First-principles data

formula  case  method  remark  E_sol(La), hexagonal La2O3 and HF consumed, monoclinic ZrO2 and H2O released [eV per La]  magnitude of the doping-induced change in the vacuum-level step [eV]
t-ZrO2 (101) slab in vacuum (P42/nmc, 6 cation layers)  indexed on a 3.6 × 3.6 × 5.2 Å cell, bare, doped with 1 La for Zr and 1 F for O per 45 Å² cell, dopants in the middle layers  PBEsol on r²SCAN+rVV10 geometries  not checked against measurements  -0.710  0.20